DFT results

With DFT-r2SCAN, we obtain for LiVF3 (space group R3c, #161) a free path beyond which half of the heat is carried at 300 K by the Boltzmann equation in r2SCAN of 10.7 nm and a share of the heat-carrying phonons' scattering that is by four-phonon collisions at 300 K by the Boltzmann equation in r2SCAN of 24.4 %.

With phonons alone in PBEsol, at 300 K, we obtain for ErNi4As2 (space group P4_2/mnm, #136) a mean free path of electrons at 300 K of 5.9 nm.

With DFT-r2SCAN, we obtain for MgPt8 (space group I4/mmm, #139) a bulk modulus of 243 GPa.

With DFT-r2SCAN, we obtain for CaPdIn (space group Pnma) a net magnetic moment of 0.00 μB per atom.